Calculated properties

compound, case, method, remark, result
hydrogen-free a-SiOC containing 9 at.% carbon (Si42C10O64 cell), "reaction Si-C + H2S → Si-SH + H-C of one molecule with one Si-C bond, min. found across such bonds", r2SCAN+rVV10, this method missed its lab check on reaction energies; the glass is a bond-switching model, overall reaction energy from the free gas molecule and guest-free glass to the product (negative if downhill) -2.01 eV
bond cleavage in N2H4* yielding NH2NH* and H* on the (111) facet of Rh after preadsorption of 1.9 C5H4Et per nm², supercell area of 1.57 nm², RPBE//rev-vdW-DF2, not checked against measurements, ΔE of reaction with adsorbates at infinite separation -0.10 eV
clean Cu(111), "reaction F* + BF2* → BF3 (ligand's removal by a reducing agent's fragment; following BF3 → BF2* + F*; the grafted B is bonded to two Cu of the surface), 0.88 nm² supercell", rev-vdW-DF2//r2SCAN+rVV10, not checked against measurements, "energy change of reaction, final state = separated products -1.20 eV; E_rxn, adsorbed final state, no desorption -1.36 eV; desorption energy of the gaseous product 0.16 eV"
the reaction Hf(CH3O)(MeCp)2(CH3)* → Hf(CH3O)(MeCp)2(CH2)* + H* on Hf/N-terminated HfN(100), -, optB88-vdW//rev-vdW-DF2, this method puts whole depositions too far uphill, ΔE of reaction with adsorbates at infinite separation -0.06 eV
reaction Ti(N(CH3)2)3(Cp)* + H* → Ti(N(CH3)2)3* + CpH* on Si-terminated C49-TiSi2(021) (axes a < c < b), -, RPBE//rev-vdW-DF2, this method puts whole depositions too far uphill, ΔE of reaction with adsorbates at infinite separation -0.11 eV
RuAl(110) surface carrying 1.0 F atoms per nm² on its terrace, "etch step *RuF2 + *F → RuF3(g) (the Ru is an adatom, and takes F from the terrace), 1.00 nm² supercell", r2SCAN+rVV10, not checked against measurements; r2SCAN+rVV10's magnetism here may be an artefact, "energy of reaction to the adsorbed products, desorption energy not included 0.82 eV; energy of reaction forming the adsorbed product, lowest-energy structure found 0.21 eV"
reaction Zr(cyclo[C(CH3)CHCCHCH])(MeCp)* → Zr(MeCp)* + cyclo[C(CH3)CHCCHCH]* on Al-terminated D023-ZrAl3(110), -, rev-vdW-DF2, "this method puts whole depositions too far uphill; an adsorbate's ring lies on the surface, and has nearly left its metal", ΔE of reaction with adsorbates at infinite separation 0.24 eV
formation of SiHI2* and H* from SiH2I2* on the Co/Si-terminated CoSi(100) slab at an initial coverage of 13.7 Si* per nm², supercell area of 1.17 nm², RPBE//rev-vdW-DF2, not checked against measurements, ΔE of reaction with adsorbates at infinite separation -1.31 eV
amorphous SiCN:H dielectric whose H atomic fraction is 21% (represented by Si46N32C26H28), "reaction Si-C + HCl → Si-Cl + H-C of one molecule with one Si-C bond, min. found across such bonds", rev-vdW-DF2 on r2SCAN+rVV10 geometries, "the same calculation in r2SCAN+rVV10 missed its lab check on reaction energies; the glass is a bond-switching model; this glass's gap and easiest reactions may be those of defects; may be too high, as the bonds picked for it gave no value", overall reaction energy from the free gas molecule and guest-free glass to the product (negative if downhill) -1.01 eV
otherwise clean InN(10-10) surface, "reaction CH3* + H* → CH4(g) (recombinative desorption) at two bonded surface atoms (In-CH3 and N-H), 1.61 nm² supercell", r2SCAN+rVV10, not checked against measurements, "energy change of reaction, final state = separated products 1.60 eV; E_rxn, adsorbed final state, no desorption 1.34 eV; desorption energy of the gaseous product 0.26 eV"
bare NiO(100), "etch step CF3I(g) → CF3 (near the surface, with no covalent bond to it) + I (on 2 Ni) (CF3I breaking its C-I bond), 1.38 nm² cell", HSE06-D3(BJ)//r2SCAN+rVV10, not checked against measurements; no Hubbard U; the product is barely a minimum, energy change from the separated reactants to the product 1.17 eV
"Si28B6P4O75 glass (a borophosphosilicate with Si, B and P in the atomic proportions 14:3:2)", "reaction Si-O + HBr → Si-Br + H-O of one molecule with one Si-O bond, for one 1.62 Å Si–O bond chosen for its low-energy transition state, attacked Si coordinated by 4 O, leaving O by 2 Si, Si–O–Si angle 137°", r2SCAN on r2SCAN+rVV10 geometries, the same calculation in r2SCAN+rVV10 missed its lab check on reaction energies; the glass is a bond-switching model, overall reaction energy from the free gas molecule and guest-free glass to the product (negative if downhill) 1.01 eV
clean W(110), "reaction Me* + H* → CH4 (ligand's removal by adsorbed hydrogen; following CH4 → Me* + H*), 1.13 nm² supercell", RPBE//r2SCAN+rVV10, not checked against measurements, "energy change of reaction, final state = separated products 0.30 eV; E_rxn, adsorbed final state, no desorption 0.41 eV; desorption energy of the gaseous product -0.11 eV"
H loss from SiH3CH3* to give SiH2CH3* and H* on the Si-terminated (10-12) facet of NbSi2 already carrying 6.5 Br adatoms per nm², supercell area of 1.53 nm², RPBE//rev-vdW-DF2, not checked against measurements; the surface itself rearranges; an adsorbed state may be short-lived, ΔE of reaction with adsorbates at infinite separation 0.52 eV
Cu(C2H5)(ads) → Cu(C2H4)(ads) + H(ads) on Al/Cu-terminated η2-CuAl(001) in the b < c < a axis setting, -, rev-vdW-DF2, this method puts whole depositions too far uphill, ΔE of reaction with adsorbates at infinite separation 0.35 eV
reaction AlCpI* → Al(Cp)* + I* on Al-terminated NiAl(100), -, RPBE//rev-vdW-DF2, "this method puts whole depositions too far uphill; an adsorbate's ring lies on the surface, and has nearly left its metal", ΔE of reaction with adsorbates at infinite separation -0.32 eV
Cl loss from SiH3Cl* to give SiH3* and Cl* on the Si-terminated (110) facet of Mo3Si already carrying 5.9 I adatoms per nm², supercell area of 1.35 nm², optB88-vdW//rev-vdW-DF2, not checked against measurements; an adsorbed state may be short-lived, ΔE of reaction with adsorbates at infinite separation 1.28 eV
α-cristobalite SiO2(101) with a single-silanol density of 4.9 nm⁻², "reaction O-Zr(NEtMe)3* + H → O-Zr(NEtMe)2(NMeCHMe)* + H2 (hydrogen abstraction by a radical; following O-H* + Zr(NEtMe)4 → O-Zr(NEtMe)3* + HNEtMe; the grafted Zr is bonded to one O and one OH of the surface), cell area 1.63 nm²", rev-vdW-DF2//r2SCAN+rVV10, not checked against measurements, overall reaction energy ΔE (isolated reactants → isolated products) -0.96 eV; pre-desorption reaction energy E_rxn (vs. separated reactants) -0.99 eV; desorption energy of the gas-phase product 0.03 eV
GeS2 glass, "reaction S-S + NH3 → S-NH2 + H-S of one molecule with one S-S bond, at one typical 2.02 Å bond, attacked S bonded to 1 S and 1 Ge, leaving S bonded to 1 S and 1 Ge at 105° to the bond", rev-vdW-DF2 on r2SCAN+rVV10 geometries, the same calculation in r2SCAN+rVV10 missed its lab check on reaction energies; a learned potential made the glass, overall reaction energy from the free gas molecule and guest-free glass to the product (negative if downhill) 0.37 eV
reaction cyclo[CCCHCHCHCH]* → CHCHCHCCCH* on Si-terminated hexagonal MoSi2(10-11), -, r2SCAN+rVV10//rev-vdW-DF2, not checked against measurements, ΔE of reaction with adsorbates at infinite separation 0.68 eV
SiO2 glass with six Si atoms per OH group (represented by Si36O75H6), "reaction Si-OH + H2S → Si-SH + H2O of one molecule with one Si-OH bond, typical-bond average, N = 3", r2SCAN+rVV10, this method missed its lab check on reaction energies; the glass is a bond-switching model, "reaction energy E_rxn (w.r.t. the isolated molecule and bare glass, by-product outgassed, negative if downhill) 0.72 eV"
clean Ge(001)-(2×1) apart from the reaction site, "reaction CH2* → CH* + H* (decomposition of an adsorbed fragment; the group's H moves to a surface Ge atom that is two bonds from its site) bridging the two atoms of one dimer (Ge and Ge), 2.56 nm² supercell", HSE06-D3(BJ)//r2SCAN+rVV10, not checked against measurements; other bonds change too; the initial surface has a lower form; the surface rearranged as it relaxed, energy of reaction 1.35 eV
CHC(CF3)O* + O* → CC(CF3)O* + OH* on Ir(100), -, optB88-vdW//rev-vdW-DF2, not checked against measurements, ΔE of reaction with adsorbates at infinite separation 0.27 eV
surface reaction HCOOH_ads → COOH_ads + H_ads on Mo(110) with 4.5 × 10¹⁴ cm⁻² of preadsorbed N(CH3)2, supercell area of 1.12 nm², r2SCAN+rVV10//rev-vdW-DF2, "not checked against measurements; the layer rearranges into a higher form than its reference, and a lower one may exist", ΔE of reaction with adsorbates at infinite separation -0.80 eV
the reaction CH3C(CH)CH2* → CH3C(CH)CH* + H* on Al/Cu-terminated θ-CuAl2(101), -, r2SCAN+rVV10//rev-vdW-DF2, not checked against measurements; the surface itself rearranges, ΔE of reaction with adsorbates at infinite separation 0.23 eV
otherwise clean GaN(10-10) surface, "reaction GaCl3(g) + NH2* → NH(GaCl2)* + HCl(g) (exchange with a surface group; the two bonds swap partners) at a surface Ga atom, next to an H-covered N atom, in-plane cell area 1.32 nm²", rev-vdW-DF2//r2SCAN+rVV10, not checked against measurements; other bonds change too, "reaction energy ΔE, separated reactants → separated products -0.75 eV"
SiClF2(a) → SiF2(a) + Cl(a) on Ti5Si3(0001)-Si/Ti, -, optB88-vdW//rev-vdW-DF2, not checked against measurements; the program warned about an electronic state, ΔE of reaction with adsorbates at infinite separation -1.28 eV
otherwise H-saturated Si(001)(2×1), "reaction AsHC(CH3)3* → AsH2* + CH2C(CH3)2(g) (β-hydride elimination; the group's β H atom goes to the As atom that bore the alkyl) at the two atoms of one dimer (Si-AsHC(CH3)3 and Si-H), 2.36 nm² supercell", r2SCAN+rVV10, not checked against measurements, "energy change of reaction, final state = separated products 1.14 eV; E_rxn, adsorbed final state, no desorption 0.93 eV; desorption energy of the gaseous product 0.21 eV"
"CH3NC(CH3)NCH2 loss from surface-bound Co(CH3NC(CH3)NCH2), with both fragments remaining adsorbed, on Co/Si-terminated CoSi2(110)", -, rev-vdW-DF2, this method puts whole depositions too far uphill, ΔE of reaction with adsorbates at infinite separation -0.69 eV
the reaction [CH3][N]1[SiH]2[N]([CH3])[C]12[CH3]* → cyclo[C(CH3)(NCH3)N(CH3)SiH]* on Ni/Si-terminated NiSi(010) (axes b < a < c), -, RPBE//rev-vdW-DF2, not checked against measurements; a pose with a barely broken bond is lower, ΔE of reaction with adsorbates at infinite separation 0.38 eV
Y2O3 glass, "reaction Y-O + HBr → Y-Br + H-O of one molecule with one Y-O bond, one representative scissile bond (2.2 Å), attacked Y centre bound to 6 O, leaving-group O bound to 4 Y at 104°, 106° and 134° to the scissile bond", rev-vdW-DF2 on r2SCAN+rVV10 geometries, the same calculation in r2SCAN+rVV10 missed its lab check on reaction energies; a learned potential made the glass; other bonds change too; the search is unsure in glasses with a metal; the molecule falls apart with no barrier; the attacked bond doesn't fully break, overall reaction energy from the free gas molecule and guest-free glass to the product (negative if downhill) 0.23 eV
the reaction RhCl(CO)* → RhCl* + CO* on Si-terminated MnP-type RhSi(011) (axes b < a < c) precovered with 3.8 Cl per nm², 1.58 nm² cell, RPBE//rev-vdW-DF2, this method puts whole depositions too far uphill, ΔE of reaction with adsorbates at infinite separation 0.38 eV